First-principles data

With r2SCAN meta-GGA, we obtain for Ru2CaSi2 (I4/mmm, No. 139) a crystallographic density Dx of 5.88 g cm⁻³, an E_coh of 5.59 eV atom⁻¹ and a DOS at EF of 0.289 per eV per atom. With HSE06 hybrid DFT, we obtain for MgPb2F6 (Aea2, No. 41) a mean atomic volume of 14.4 Å³/atom.